DFT results

With r²SCAN, we obtain for AsB2P in I-42d, #122 a largest longitudinal e of 0.19 C/m², a largest longitudinal d of 0.5 pC/N, a largest shear d of 0.9 pC/N, a size of hydrostatic d of 0.0 pC/N, a largest longitudinal g of 6.6 mV m/N and a largest thickness coupling k2 of 0.1 %.
With r2SCAN+rVV10, we obtain for ordered SrAgSb0.5P0.5 in P-6m2, #187 (at 300 K) a frequency below which heat is carried (50%) of 38 cm-1 and a frequency below which heat is carried (90%) of 119 cm-1.
Calculations on Mg2NiO3 in Immm with r2SCAN+U yield a highest phonon frequency of 670 cm-1, a highest longitudinal phonon frequency at gamma of 664 cm-1, a mean phonon frequency of 377 cm-1, a Debye temperature of the mean phonon frequency of 723 K, a widest phonon gap of 0 cm-1 and a zero point energy of 70.1 meV/atom.
Calculations on Sm2ZrS5 in Pnma with r²SCAN yield a highest phonon frequency of 359 cm-1, a highest longitudinal phonon frequency at gamma of 355 cm-1, a mean phonon frequency of 201 cm-1, a Debye temperature of the mean phonon frequency of 386 K, a widest phonon gap of 0 cm-1 and a zero point energy of 37.4 meV/atom.
Calculations on ordered Ba0.5Ca1.5Ge in Pmc21, #26 (at 300 K) with r²SCAN yield a frequency below which heat is carried (50%) of 35 cm-1 and a frequency below which heat is carried (90%) of 123 cm-1.
Calculations on AuCoO2 in R-3m, #166 (at 300 K) with r2SCAN+U yield a cubic forces at classical thermal displacements percent of harmonic of 13, a four phonon percent of heat carrying phonons scattering of 10 and a tunnelling percent of conductivity of 0.00.
With r²SCAN, we obtain for KLa2NbO6 in C2/m a rms displacement along one axis at 0 K (K) of 0.058 Å, a rms displacement along one axis at 0 K (La) of 0.032 Å, a rms displacement along one axis at 0 K (Nb) of 0.033 Å and a rms displacement along one axis at 0 K (O) of 0.059 Å.
With PBEsol+SOC, we obtain for Ge2IrMg4Ru in P-6m2, #187 a resistivity at 300 K of 30 μΩ cm.